Within DD-r2SCAN, interstitial Pt in wurtzite GaN [P63mc] (net spin 1 μB at charge +1 and 0 μB at charge 0) (remark: such values missed their lab check) is found to have a vertical luminescence energy for conduction-band electron capture, initial defect charge +1 of 1.49 eV, a Franck-Condon photoionization energy for electron release from charge 0 of 2.89 eV, a vertical emission energy for radiative hole capture at charge state 0 of 0.80 eV and a vertical photoionization energy for hole emission from charge state +1 of 2.20 eV.
The $\mathrm{Tc_{i}}$ defect in Si (net spin moment: 0 μB for charge +1, 1 μB for charge 0) was studied in DD-r2SCAN (remark: such values missed their lab check), where its vertical luminescence energy for conduction-band electron capture, initial defect charge +1 equals 0.57 eV, its Franck-Condon photoionization energy for electron release from charge 0 equals 0.60 eV, its vertical emission energy for radiative hole capture at charge state 0 equals 0.54 eV and its vertical photoionization energy for hole emission from charge state +1 equals 0.58 eV.